Simulation summary

formula; space group; method; calculated band gap [eV]
CsBeCl3; Amm2; HSE06; 6.6